{"formula": "bixbyite diindium trioxide", "sg": "Ia-3", "case": "point defect Fe_In, charge +2, spin 3/2, on the In site with 6 O at a mean 2.18 Å, about S6 symmetry, nucleus: In with 6 O at 2.11 to 2.25 Å, 3.84 Å from the atom with the most spin, mean of 6 alike", "xc": "HSE06", "remark": "the isotropic part lacks core polarization", "principal ¹¹⁵In hyperfine coupling constant of smallest magnitude [MHz]": 17.0, "intermediate-magnitude principal value of the ¹¹⁵In hyperfine tensor [MHz]": 17.4, "¹¹⁵In hyperfine A-tensor eigenvalue with the largest absolute value [MHz]": 18.4}
{"formula": "InGaZnO4 (indium gallium zinc oxide)", "sg": "P2/m", "case": "point defect O_i, Ga and Zn ordered in rows, charge -1, spin 1/2, about Cs symmetry, nucleus: In with 7 O at 2.17 to 2.36 Å, 3.94 Å from the atom with the most spin", "xc": "HSE06", "remark": "this charge is never the stable one; the state is in doubt; the isotropic part lacks core polarization", "principal ¹¹⁵In hyperfine coupling constant of smallest magnitude [MHz]": -77.6, "intermediate-magnitude principal value of the ¹¹⁵In hyperfine tensor [MHz]": -83.4, "¹¹⁵In hyperfine A-tensor eigenvalue with the largest absolute value [MHz]": -84.7}